DFT results

1. Fm-3m ThO2(111) on P63/mmc MoTe2(0001), fit 2: r2SCAN+rVV10 with HSE06 band edges valence offset (film less substrate) -1.77 eV, conduction offset (film less substrate) 3.05 eV
2. SrTl (111) (Pm-3m)/SiO₂ (101) (I-42d): r2SCAN+rVV10 with HSE06 band edges (remark: this method failed a lab check: a barrier's change between two metals on one substrate) electron barrier 1.94 eV, hole barrier 5.89 eV
3. Rh (111) (Fm-3m)/TiS₂ (0001) (P-3m1): r2SCAN+rVV10 with HSE06 band edges (remark: this method failed a lab check: a barrier's change between two metals on one substrate) electron barrier 0.260 eV, hole barrier 0.355 eV
4. Fm-3m Rh(111) on P-3m1 CaMg2Sb2(0001): r2SCAN+rVV10 (remark: this method failed a lab check: work of separation) work of separation 2.25 J/m²
5. GeSe (100) (Pnma) with a TiSi₂ (111) (Fddd) overlayer: r2SCAN+rVV10 shortest distance across 2.38 Å, interface dipole 0.0463 eV
6. Fm-3m Ir(100) on I-42d MgGeP2(001): r2SCAN+rVV10 (remark: this method failed a lab check: work of separation) work of separation 4.01 J/m²
7. Tl (10-10) (P6₃/mmc)/Sr₃Ti₂O₇ (001) (I4/mmm): r2SCAN+rVV10 with HSE06 band edges (remark: this method failed a lab check: a barrier's change between two metals on one substrate) electron barrier 0.814 eV, hole barrier 2.64 eV
8. LiB₃O₅ (210) (Pna2₁) with a Si (100) (Fd-3m) overlayer, coincidence cell 2: r2SCAN+rVV10 work of separation 0.935 J/m², shortest distance across 1.76 Å, interface dipole 0.441 eV